amorphous SiO2 surface with an OH density of 4.1 nm⁻², reaction O-[C3H9Si]* + Mo(NtBu)2(NMe2)2 → O-Mo(NtBu)2(NMe2)* + [C3H9Si]NMe2 (Mo(NtBu)2(NMe2)2 = bis(tert-butylimido)bis(dimethylamido)molybdenum) at a full inhibitor layer of (dimethylamino)trimethylsilane (bound by SiMe3(NMe2) + H* → SiC3H9* + C2H7N; 2.8 per nm²), cell footprint 1.45 nm², gas pressure set to 10 Pa by transition-state theory on HSE06-D3(BJ)//r2SCAN+rVV10 (remark: not checked against measurements; from a constrained structure, not a true saddle; one patch of a glass that a learned potential made; the slab has a lower form; with estimated vibrations) → log10(k/s⁻¹) from the adsorbed state at 250 °C -17.5
amorphous Si3N4 with 4.3 NH2 and 4.3 NH per nm², carrying the product of Ru(dmbd)(CO)3 → Ru(dmbd)(CO)2* + CO, reaction Ru(dmbd)(CO)2* + H2 → Ru(dmbd)(CO)(H2)* + CO (with the co-reactant's H-H bond parted), cell footprint 1.16 nm², gas pressure set to 10 Pa by transition-state theory on rev-vdW-DF2//r2SCAN+rVV10 (remark: not checked against measurements; its edge-sharing tetrahedra may be unusually reactive; one patch of a glass that a learned potential made; the ligand could probably leave far faster unaided; the slab has a lower form; with estimated vibrations) → log10(k/s⁻¹) from the adsorbed state at 250 °C -9.4
amorphous Al2O3 surface with an OH density of 7.2 nm⁻², reaction Si(nPr)Cl3 → Si(nPr)Cl2* + Cl* (Si(nPr)Cl3 = trichloro(propyl)silane), cell footprint 1.11 nm², gas pressure set to 10 Pa by transition-state theory on HSE06-D3(BJ)//r2SCAN+rVV10 (remark: r2SCAN+rVV10 missed its lab check on sticking probabilities; includes a surface proton's move; one patch of a glass that a learned potential made; the slab has a lower form; with estimated vibrations) → log10(k/s⁻¹) from the adsorbed state at 250 °C 4.1